- MgCdZn<sub>4</sub>Se<sub>6</sub> (space group P3m1): r2SCANh theoretical minimum direct band gap 2.060 eV
- Cs3TaS4 (space group I-42m): hybrid DFT (HSE06) theoretical minimum direct band gap 3.657 eV, directionally averaged hole effective mass (harmonic mean) 2.314 m0